Calculations on LaSeO3F (space group P-1) (-4.5% uniaxial strain along [001], other dimensions held) with M08-SO yield a calculated direct gap E_g,dir of 8.328 eV. With HSE06+D3, we obtain for the osmium oxide OsO4 (space group I-42m, #121) (at 2 GPa) a ΔV/V_0 of -14.58 %. With LDA, we obtain for HfOI2 (space group Cm, #8) a calculated band gap of 0.87 eV. Calculations on Te2SeSO8 (space group Cm, #8) with HSE06 yield an avg. distance from Se to its 3 NNs of 1.700 angstrom. With r²SCAN, we obtain for RbCsAuBi (space group Ama2) (remark: without LO-TO splitting) an ω_max(Γ) of 146 cm⁻¹. With r2SCAN+D3(BJ), we obtain for Ba3BPO3 (space group P6_3/mmc, #194) a calculated band gap of 1.71 eV. Calculations on ZrS2 (space group P63mc) (-4.5% biaxial strain in the (0001) plane) with BEEF-vdW yield a calculated direct gap E_g,dir of 1.561 eV. With PET-OMAD-S (machine-learned potential), we obtain for the magnesium cadmium sulfide MgCd2S3 (space group P-3m1, #164) (-1.5% biaxial strain in the (0001) plane) a volume of 18.6 Å³/atom. With r²SCAN, we obtain for the aluminum telluride AlTe (space group Fm-3m, #225) (-0.75% uniaxial strain along [001]) (remark: without LO-TO splitting) an ω_max(Γ) of 143 cm⁻¹. With GGA-PBEsol, we obtain for the Nb-Ru compound Nb4Ru (space group I4/m, #87) a volume of 16.6 Å³/atom. Calculations on the cadmium platinum tin oxide CdPtSn2O6 (space group Cmmm, #65) with HISS (remark: doubtful) yield a calculated direct gap E_g,dir of 2.587 eV. With OFR2, we obtain for the Ru-Pb compound RuPb2 (space group I4/mcm, #140) (at 4.5 GPa) a volume of 20.6 Å³/atom.